* Au4CuSi (space group Cmmm, orthorhombic), on the lattice of Au4CuGa: SCAN+rVV10 density of states within about 0.2 eV of the Fermi level 0.307 states/eV per atom